| Compound | Space group | System | Functional | Result |
|---|---|---|---|---|
| rhombohedral Sc4Pt2AgZn | R-3m | - | DFT-r2SCAN | density of states N(E) averaged over approximately EF ± 0.2 eV 0.571 states/eV per atom |
| monoclinic Hf2Nb2CN3 | P2/m | - | DFT-PBEsol | density of states N(E) averaged over approximately EF ± 0.2 eV 0.378 states/eV per atom; G_VRH 161.1 GPa; polycrystalline Young's modulus (Hill) 408.6 GPa; isotropic Poisson ratio (VRH) 0.268; longitudinal wave velocity of the polycrystalline aggregate 6.749 km s⁻¹; S-wave velocity of the polycrystalline material 3.798 km s⁻¹ |
| MoRuGe | - | (11-20)-oriented slab, ~8 Å thick, indexed on the ordered crystal's axes, outermost Ru replaced by Co | DFT-r2SCAN | density of states N(E) averaged over approximately EF ± 0.2 eV 0.559 states/eV per atom |
| monoclinic Ca4PdIn(001) | C2/c | 11.2 Å slab | DFT-PBEsol | density of states N(E) averaged over approximately EF ± 0.2 eV 0.657 states/eV per atom |
| Pb8Te | - | (001) film, about 10 Å thick | WC | density of states N(E) averaged over approximately EF ± 0.2 eV 0.502 states/eV per atom |
| RhPt5Pd4 | P4/mmm | - | DFT-PBEsol | density of states N(E) averaged over approximately EF ± 0.2 eV 1.814 states/eV per atom; G_VRH 75.87 GPa; polycrystalline Young's modulus (Hill) 207.1 GPa; elastic stiffness constant C11 381.1 GPa; elastic stiffness constant C12 173.2 GPa; elastic stiffness constant C13 217.7 GPa |
| orthorhombic Zr2AuC(100) | Cmcm | 4.9 Å slab | DFT-HSE06 | density of states N(E) averaged over approximately EF ± 0.2 eV 0.386 states/eV per atom |
| tetragonal La3CoBi(100) | I4/mcm | 11.2 Å slab | DFT-PBEsol | density of states N(E) averaged over approximately EF ± 0.2 eV 0.917 states/eV per atom |